Compound & Symmetry & Functional & ΔE$_{f}$ [eV atom⁻¹] & experiment \\
\hline
Ba(N3)2 & P21/m & LDA & -0.5 & formation enthalpy = -22 kJ/mol \\